Simulation summary

Crystal; Space group; System; Theory; Remark; Result
Hf4CN3; C2/m; -; DFT-LDA; -; electronic DOS in a window of about ±0.4 eV centered on the Fermi energy 0.264 states/eV per atom
GaScAs2; #160; -; DFT-LDA; -; CBM effective mass 0.07 mₑ
ordered Ta0.5Nb0.5N; #44; superlattice, 1/1 stacking; DFT-LDA; -; CBM effective mass 0.46 mₑ
Sb2Se3; -; 2D slab, double layer, interlayer rotation 180°, Se over a subsurface Se site; optB88-vdW; -; computed direct gap E_g,dir 0.445 eV
Na2TaNbO6; #25; superlattice, 2/2 stacking; SevenNet-0+D3(BJ) (machine-learned potential); -; enthalpy of formation -2.6 eV per atom
ordered InSe0.5S0.5; -; 2D slab, 2L, θ = 180°, Se atop In; r2SCAN+rVV10; doubtful; CBM depth below vacuum 4.7 eV
Ni3Sn2Bi2; Cm; -; PET-OMat-S (machine-learned potential); -; mean atomic volume 20 A^3/atom
PbSnSeTe; #123; -; DFT (PBEsol); -; enthalpy of formation -0.4 eV per atom
CaCdCl4; #12; -; PBE+D3(BJ); -; mean atomic volume 26 A^3/atom
Au2AgIn; #25; -; WC; -; electronic DOS in a window of about ±0.4 eV centered on the Fermi energy 0.253 states/eV per atom
ZrS2; #164; -; PET-OMat-S+D3(BJ) (machine-learned potential); -; mean atomic volume 22 A^3/atom
VS2; -; 2D slab, 2L, θ = 180°, S atop V; DFT-LDA; doubtful; interlayer binding energy E_b of the two sheets 0.398 J m-2